First-principles data

crystal	space group	functional	elastic Debye temperature θ$_D$ [K]
monoclinic ZrTiW$_4$Mo$_6$	C2/m, no. 12	PBEsol	389.2
monoclinic Sc$_5$GaN$_6$	P2/m, no. 10	PBEsol	813.3